Q: What does a learned potential, harmonic, on a structure that the potential relaxed and DFT didn't give for LiGdTi₂O₆ [Cmc2₁]?
A: The lowest cell-doubling zone-boundary phonon frequency (MLIP, imaginary modes shown as negative) is 12 cm⁻¹, the MLIP-predicted mean phonon wavenumber is 367 cm⁻¹ and the ZPE (MLIP) is 68.3 meV per atom.